Simulation summary

According to r2SCAN, CaY7Si3O16(AsO4) (P1) has a G of 56 GPa and an elastic modulus of 139 GPa.